First-principles data

* the aqueous reaction HBr + Ti(OH)3(NHTi(OH)3) → Ti(OH)3(NH2) + TiBr(OH)3, undissociated molecules at 1 mol/L in pure water, no explicit solvent: ωB97M-V/C-PCM//B3LYP-D4 (remark: checked against only a few measurements) reaction free energy at 25 °C -112.9 kJ/mol